Simulation summary

| Crystal | Symmetry | System | Functional | Remark | Result |
|---|---|---|---|---|---|
| rearranged hydroxylated (OH-terminated) hexagonal La₂O₃(0001) surface at an adsorbed HF coverage of 5.0 nm⁻² | - | 1.20 nm² cell | r2SCAN+rVV10 | a rebuilt layer, which a real surface needn't reach | no. of broken back bonds (whole cell) 13 |
| ordered PtCd₀.₅Zn₀.₅ | P4/mmm | - | PBEsol | not checked against measurements | ρ₀λ product along a (constant mean free path approximation) 12.7 ×10⁻¹⁶ Ω m²; ρ₀λ product along c (constant mean free path approximation) 9.41 ×10⁻¹⁶ Ω m²; orientation-averaged ρ₀λ figure of merit in the constant-mean-free-path approximation 11.4 ×10⁻¹⁶ Ω m² |
| polar o-HfO₂ co-doped with cation-site V (3.12%) and anion-site N (1.56%) | - | stress-free, one quasi-random Hf31VO63N cell, uniform polarization reversal through the tetragonal structure | PBEsol | not checked against measurements; the tetragonal structure is distorted | switching barrier E_b 76.2 meV per formula unit; ΔE(reversed − initial), same dopant site occupancy 1.7 meV per formula unit; switched charge density along c divided by two (P_s) 52.3 μC/cm2 |
| SiO2 on Si(001) (model 3) | - | O atom (bonded to 2 Si at 1.62 Å with an angle of 135°; 2.0 Å from the defect's centre; 3.0 Å into the amorphous SiO2 from the interface) at a Si dangling bond (backed by three O) with added F (charge 0; 3.9 Å into the amorphous SiO2 from the interface) in a stack | HSE06 | one small model of the interface | IAO atomic charge of oxygen in the electronic ground state -0.92 e |
| Mo₅₀Al₅₀ with an amorphous structure | - | melt-quenched, atoms at rest | PBEsol + Kubo-Greenwood | the same calculation in r2SCAN missed its lab check on glasses; a learned potential made the glass | electrical resistivity in the T → 0 limit 181 micro-ohm cm |
| Al(CH3CH(CH2)CH3)2(EtCp) adsorbed on Al-terminated RuAl(100) | - | - | r2SCAN+rVV10//rev-vdW-DF2 | the same calculation in rev-vdW-DF2 missed its lab check on binding energies | Gibbs adsorption energy within the harmonic approximation at 200 °C and 10 Pa -0.36 eV; Gibbs adsorption energy within the harmonic approximation at 300 °C and 10 Pa -0.03 eV; Gibbs adsorption energy within the harmonic approximation at 400 °C and 10 Pa 0.30 eV |
| silicon (110), monolayer hydrogen-terminated (one H per top Si atom), after 7.2 H per nm² are replaced by fluorine | - | removal of one surface atom as SiF2(g), 1.25 nm² cell | rev-vdW-DF2//r2SCAN+rVV10 | not checked against measurements; an upper bound | lowest removal energy found among the sites, with any ligands supplied by the surface 3.08 eV |
| CO₂ adsorbate on the Si termination of hexagonal MoSi₂(10-11) | - | - | optB88-vdW//rev-vdW-DF2 | the same calculation in rev-vdW-DF2 missed its lab check on binding energies | Gibbs adsorption energy within the harmonic approximation at 200 °C and 10 Pa 0.62 eV; Gibbs adsorption energy within the harmonic approximation at 300 °C and 10 Pa 0.88 eV; Gibbs adsorption energy within the harmonic approximation at 400 °C and 10 Pa 1.13 eV |
| Ti₂N | P4₂/mnm | interstitial W diffusion | RPBE on r2SCAN geometries | not checked against measurements | diffusion barrier along [110] 0.59 eV; barrier to long-range 3D migration 0.69 eV; solution energy at the highest saddle point, relative to bulk W 6.90 eV; energy of the true interstitial relative to the lowest-energy configuration, in which it occupies a host site 0.38 eV; activation energy for migration as a true interstitial, with no stop on a host atom's site 0.31 eV |
| decomposition of the HCl adsorbate to Cl and H adatoms on silicon-terminated Mo₃Si(110) | - | - | harmonic transition-state theory on optB88-vdW//rev-vdW-DF2 | the same calculation in rev-vdW-DF2 missed its lab check on barriers; the saddle is mainly another motion than the bond's breaking | log10 k_f(200 °C) in s⁻¹ 12.8; log10 k_f(300 °C) in s⁻¹ 12.8; log10 k_f(400 °C) in s⁻¹ 12.9; log10(k_rev/s⁻¹) at 300 °C, per site at unit coverages 6.8; log10 γ at 300 °C, γ = reaction probability per gas-surface collision 0.0 |
| TaSi₂ | P6₂22 | vacancy-mediated Ta self-diffusion jump, 3.24 Å jump with fractional vector 0.5, 0, -0.33 | PBEsol + a wind-force scattering model | the same calculation in r2SCAN missed its lab check; its sign is often wrong in transition metals | wind effective charge–resistivity product K for current along the hop direction (negative if the atom is pushed with the electrons) -400 micro-ohm cm |
| amorphous In-Ga-Zn-O (In:Ga:Zn = 3:1:1) | - | O atom (bonded to 3 In and 1 Ga; 3.57 Å from the defect) at interstitial H (charge -1; as H on metal; nearest metals In at 1.8 Å, In at 2.2 Å, Ga at 2.6 Å, In at 2.8 Å and In at 3.4 Å) | HSE06 on r2SCAN geometries | such values missed their lab check; a learned potential made the glass; usually not the lowest form at this charge; includes a lasting rearrangement of the glass | ¹⁷O C_Q -2.38 MHz |
| initially bare Cu(111), after adsorbing 27.3 F per nm² | - | 0.66 nm² cell | r2SCAN+rVV10 | a rebuilt layer, which a real surface needn't reach | no. of broken back bonds (whole cell) 53 |
| interstitial O near the a-HfO₂/a-SiO₂ interface | - | 0.3 Å into the amorphous HfO2 from interface 2, bonded to 2 O at charge +2, bonded to 1 Hf + 1 Si at charge -2 | HSE06 | one site in one model | total spin magnetisation in charge state +2 0.00 μ_B; nearest-neighbor distance of the O atom, to O, charge state +2 1.394 Å; intrinsic atomic orbital charge, O atom, q = +2 0.00 e |
| amorphous indium gallium oxide with an atomic In:Ga ratio of 1:1 | - | In atom (bonded to 5 O; 2.65 Å from the defect) at an O vacancy holding two H (charge 0; as two H on metals; the missing O was bonded to 1 In and 2 Ga; nearest metals Ga at 1.9 Å, Ga at 2.0 Å, In at 2.2 Å, In at 3.5 Å and Ga at 3.7 Å) | HSE06 on r2SCAN geometries | such values missed their lab check, which had only other elements; a learned potential made the glass; the sign means little, as η is near 1 | C_Q (e²qQ/h) of ¹¹⁵In 310 MHz |
| c-In₂O₃ | - | Ni_In center, on the In site with 6 O neighbours at a mean 2.18 Å, net spin 0 μB at charge +1 and 1 μB at charge 0 | r2SCAN | such energies were too low in their lab check | E_abs for electron photoemission to the conduction band from q = 0 (vertical) 1.57 eV |
| Mo_ad on free-standing ML 2H-MoS₂ at 2% tensile biaxial strain | - | - | HSE06 | the same atoms are lower as another defect; not checked against measurements | binding energy of the free neutral atom to the sheet (positive if bound) 0.93 eV |
| ZnGaInO₄ | P2/m | Li_Zn center, Ga and Zn ordered in rows, charge -1, atom: Ga with 5 O at 1.87 to 2.05 Å, 3.1 Å from the defect | HSE06 ΔSCF on r2SCAN geometries | such values missed their lab check, which had only other elements | binding-energy shift of the Ga 2p photoemission peak from its position in the defect-free material -0.49 eV |
| amorphous hydrogenated silicon with 10 at.% hydrogen content (simulated as H₁₂Si₁₀₈) | - | one HCl molecule, at one cell's bottleneck, in a ring of 16 Si atoms, centred 1.29 Å from the nearest atom of the undisturbed glass, closest contact H to H 1.34 Å | r2SCAN on r2SCAN+rVV10 geometries | not checked against measurements; a learned potential made the glass; for the intact gas, which may also react with the glass | energy barrier for permeation from the gas phase to the highest saddle point on the most favourable path through the glass 2.16 eV; migration barrier from the lowest-energy site to the highest saddle point on the most favorable path through the glass 1.84 eV |
| a-Ta₂O₅ with an OH site density of 4.7 sites/nm² | - | MoO2Cl2 adsorbed on a full inhibitor layer of butanethiol (bound by BuSH + OH* → C4H9S* + H2O; 3.1 per nm²), 1.27 nm² cell, gas at 10 Pa | transition-state theory on ωB97M-V//r2SCAN+rVV10 | not checked against measurements; one patch of a glass that a learned potential made; the slab has a lower form; with estimated vibrations | log10 θ_mol,eq (fractional, non-reactive) at 400 °C -7.2 |
| the reaction Ta(NH2)Cl5* → Ta(NH)Cl5* + H* on N-terminated ε-TaN(10-11) | - | - | RPBE//rev-vdW-DF2 | this method puts whole depositions too far uphill | ΔE_r (each adsorbed species calculated separately) -1.44 eV |
| amorphous indium zinc oxide with an atomic In:Zn ratio of 1:3 | - | 12 non-hydroxyl O atoms (those within 4 Å of the defect) at interstitial H (charge +1; as a hydroxyl; nearest metals Zn at 2.5 Å, Zn at 2.5 Å, Zn at 2.5 Å, Zn at 2.6 Å and Zn at 2.7 Å) | r2SCAN | not checked against measurements; a learned potential made the glass; without the cell's charged background, about 0.2 eV higher per unit of positive charge | average initial-state O 1s core-level binding energy shift relative to the same atoms in the defect-free structure 0.00 eV |
| clean (110) surface of tungsten | - | CF3COOH adsorbed, 1.13 nm² cell | r2SCAN+rVV10 | - | change in the cell's dipole moment on adsorption (positive if its positive end points outward) 0.04 e Å; work function change upon adsorption -0.08 eV; ZPE correction to E_ads -0.01 eV; harmonic entropy change of adsorption, ΔS_ads(250 °C, 1 bar) -203 J/(mol K) |
| gas-phase dissociation BHMeCl⁻ → BHCl⁻ + CH3 | - | - | ωB97M-V//ωB97X-D3(BJ) | not checked against measurements; the ion is at best metastable | reaction energy for dissociation at 0 K 3.54 eV |